Calculated properties

trigonal GeS7Se3Ti4 [#156] by rev-vdW-DF2 => calculated bandgap energy 0.00 eV
monoclinic K2NbO6Ta [#8], +2% uniaxial strain along [001], other dimensions held by GW (G0W0@r2SCAN) => calculated smallest direct gap 4.178 eV
Ta4Ru2NiAl9 [P4mm], -3% biaxial strain in the (001) plane by SevenNet-l3i5 (machine-learned potential) => mean atomic volume 15.0 Å3/atom
CuAlTe2 [Ama2] by MACE-MPA-0 (machine-learned potential) => polycrystalline shear modulus in the Voigt-Reuss-Hill approximation 19.89 GPa, isotropic Young's modulus in the Voigt–Reuss–Hill (VRH) scheme 52.41 GPa, highest Γ-point phonon frequency of the simulation cell 320.6 1/cm, total energy with respect to the I-42d-ordered phase 33.75 meV/atom, ν (Hill average) 0.318, longitudinal acoustic velocity (polycrystalline average) 3.829 km s⁻¹
hcp Lu by DFT (PBEsol) => density of states within about 0.4 eV of the Fermi energy 1.468 states/eV per atom
orthorhombic CoMoNbTi [#44] by PET-OMat-S (machine-learned potential) => bulk modulus K 171 GPa
orthorhombic BaCa3O4 [#65], at 1.5 GPa by SevenNet-0 (machine-learned potential) => mean atomic volume 15.9 Å3/atom
cubic CoCuNiTi [#216], on the lattice of TiCoCuAl by DFT (PBEsol) => magnetic moment 0.11 μB/atom
SnGe3 [P-4m2] by SCAN (remark: doubtful: it includes the strain energy of another functional's geometry) => formation enthalpy 0.05 eV/atom
La2AgAuSn4 [Amm2] by DFT (PBEsol) => wavenumber of the lowest-lying optical phonon at the Brillouin zone centre (negative if imaginary) 37.77 1/cm
hexagonal OPbTeZn [#186] by GW (G0W0@PBEsol) => calculated bandgap energy 1.53 eV
tetragonal CoMn4Pd15 [#123] by DFT (PBEsol) => formation enthalpy -0.15 eV/atom
TiRh3 [Pm-3m], +2.4% biaxial strain in the (110) plane by MVS => average Fermi velocity 3.827 10⁵ m/s
hexagonal CFO3RbZn [#187] by HSE06@PBE => calculated smallest direct gap 2.762 eV
Ga4Al3InAs6P2 [Cm] by PET-OMAD-S (machine-learned potential) => wavenumber of the lowest-lying optical phonon at the Brillouin zone centre (negative if imaginary) 43.65 1/cm
tetragonal BiNi3 [#139] by PET-OMat-S (machine-learned potential) => mean atomic volume 14.0 Å3/atom